Calculated properties

Q: What does r²SCAN+rVV10 give for the reaction Mg* + 2 Cl* + H2(g) → Mg vacancy + MgHCl(g) + HCl(g) at a top Mg atom (originally bonded to 5 Cl) on MgCl2(10-14) (1.56 nm² cell) (remark: this method missed its lab check on which materials etch)?
A: The overall ΔE per removed atom is 5.27 eV.

Task: estimate the HSE06 ΔSCF on r²SCAN+rVV10 geometries result for a C atom (bonded to H, 2 C and Zr; one of 5 alike) of intact adsorbed ZrCp(NMe2)3 on clean MgO(100) (areal coverage of 0.71 per square nanometer) (remark: not checked against measurements; a bond of the surface opens).
Answer: core-level C 1s binding-energy shift (relative to C bonded to H, 2 C and Zr in gaseous ZrCp(NMe2)3) -0.87 eV

Q: What does PBE0-D3(BJ)/SMD//B3LYP-D4 give for the aqueous oxidation of the Si-C bond of Si(OSiH3)3-CH3 (a cluster model of a low-k organosilicate) by peracetic acid (3 further explicit waters, etchant at 1 mol/L, multistep oxidation) (remark: this method missed its lab check)?
A: The Gibbs free energy barrier at 25 °C (largest rise from the reactants or any preceding minimum) is 151.5 kJ mol⁻¹ and the log10 of the pseudo-first-order Eyring rate constant per bond in s⁻¹ at 25 °C and 1 mol/L etchant is -13.8.

Task: estimate the RPBE//rev-vdW-DF2 result for cyclo[C(CHCH2)CHCHCHCH]* + O* → cyclo[C(CHCH)CHCHCHCH]* + OH* on Ni(111) (remark: not checked against measurements).
Answer: ΔE_rxn (species adsorbed separately) 0.27 eV